| compound | case | method | CQ(³³S) [MHz] | net unpaired spin inside the atomic Voronoi polyhedron [electrons] |
|---|---|---|---|---|
| wurtzite AlN | S–Ti defect pair (S_N–Ti_Al), charge 0, spin 1, about C3v symmetry, nucleus: S with 3 Al at 2.20 Å and 1 Ti at 2.35 Å, part of the defect, 2.35 Å from the atom with the most spin | r2SCAN on HSE06 geometries | 2.78 | 0.082 |